First-principles data

Hf<sub>2</sub>RuZn(110) surface (space group P4/mmm), 13.6 Å film
functional: HSEsol
N(E) within ~0.2 eV of E<sub>F</sub>: 0.396 states/eV per atom

Ta<sub>3</sub>Pd<sub>7</sub>Au<sub>2</sub> (space group I4/mmm), W<sub>Ta</sub> (next to 12 Pd), 1 in 6
functional: PBEsol
N(E) within ~0.4 eV of E<sub>F</sub>: 0.533 states/eV per atom

Ag<sub>2</sub>Au<sub>2</sub>AsF(010) surface (space group Fdd2), 3.6 Å film
functional: GAM
CBM depth below vacuum: 3.67 eV

Y5Ni2As (space group Fmmm), neutral As vacancy, 32-atom cell, from the pure elements
functional: PBEsol
defect formation enthalpy ΔH<sub>f</sub>: 3.80 eV

TeO3 (space group R-3c), Pd substituting for Te, 1 in 8
functional: WC
M<sub>tot</sub> per cell: 2 Bohr magnetons
largest single-site spin moment (m<sub>max</sub>): 0.377 Bohr magnetons

NpOSe(100) surface (space group P4/nmm), 9.5 Å film
functional: PBEsol
remark: doubtful: the result may have an error that comes from the set-up or the analysis
largest single-site spin moment (m<sub>max</sub>): 2.899 Bohr magnetons

Ti<sub>5</sub>AuIn<sub>4</sub> (space group P4/mmm)
functional: r2SCAN+SOC
remark: doubtful: it includes the strain energy of another functional's geometry
heat of formation: -0.30 eV/atom

YBiC<sub>3</sub>N<sub>6</sub> (space group R3c)
functional: r²SCAN
remark: doubtful
hole effective mass m<sub>h</sub>* harmonically averaged over directions: 1.386 m_e

AcHO<sub>2</sub> (space group P2<sub>1</sub>/m)
functional: HSE06
a: 4.561 Å
unit-cell edge length b: 4.098 Å
lattice parameter c: 6.673 Å
density: 7.231 g/cm^3
mean NN distance: 1.723 Å
conventional-cell β: 106.8 deg

beta-molybdenum diboride (space group R-3m), Zn<sub>Mo</sub>, 1 in 8
functional: PBEsol
N(E) within ~0.4 eV of E<sub>F</sub>: 0.237 states/eV per atom

Y<sub>4</sub>Ga<sub>3</sub>Al (space group Pmm2), Al<sub>Y</sub><sup>×</sup> (next to 2 Al and 5 Ga), 32-atom cell, from the pure elements
functional: LDA
remark: doubtful: it includes the strain energy of another functional's geometry
defect formation enthalpy ΔH<sub>f</sub>: 1.85 eV

MoVSn2S8 (space group P3m1), Br substituting for S (site 2 of 8), 1 in 32
functional: HSE06+D3(BJ)
N(E) within ~0.4 eV of E<sub>F</sub>: 0.099 states/eV per atom
M<sub>tot</sub> per cell: 4.61 Bohr magnetons
largest single-site spin moment (m<sub>max</sub>): 1.315 Bohr magnetons

HgZn<sub>2</sub>S<sub>2</sub>Te(100) surface (space group Imm2), 8.0 Å film
functional: r²SCAN
ionization energy: 5.74 eV

hexagonal titanium diboride, Cl<sub>B</sub>, 1 in 16
functional: TPSS
N(E) within ~0.4 eV of E<sub>F</sub>: 0.355 states/eV per atom

Ag<sub>7</sub>In<sub>6</sub> (space group R-3m), V<sub>Ag</sub><sup>×</sup> (6-fold site), 26-atom cell
functional: r2SCAN+SOC
remark: doubtful
N(E) within ~0.4 eV of E<sub>F</sub>: 0.357 states/eV per atom

Sc<sub>4</sub>CoZnGa<sub>2</sub> (space group R-3m)
functional: PBEsol+DMFT
largest persistent d-electron local moment in the paramagnet: 0.791 Bohr magnetons
largest instantaneous d-shell moment m<sub>inst</sub>: 1.605 Bohr magnetons